Simulation summary

Q: What does HSE06 give for lead replacing scandium in monoclinic ScAl7N8 (space group Cm, monoclinic) (ordered alloy)?
A: The minimum Pb–N interatomic distance in charge state +1 is 2.08 Å, the Pb displacement from the ideal lattice site, charge state +1 is 0.04 Å, the minimum Pb–N interatomic distance in charge state 0 is 2.19 Å, the Pb displacement from the ideal lattice site, charge state 0 is 0.12 Å, the minimum Pb–N interatomic distance in charge state -1 is 2.23 Å and the Pb displacement from the ideal lattice site, charge state -1 is 0.20 Å.